Simulation summary

DFT-PBEsol gives SnSiO4 (C2221) a static dielectric constant ε0 of 5.5.

DFT-PBEsol predicts that CsRbS3 (Cmc2_1) has a static dielectric constant ε0 of 7.3.

DFT-r2SCAN predicts that zinc blende GaN (F-43m) has a static dielectric constant ε0 of 9.9. Experiment gives it a static permittivity of 9.3 (zincblende).

DFT-r2SCAN predicts that InAl2P2As (Imm2) has a static dielectric constant ε0 of 10.8.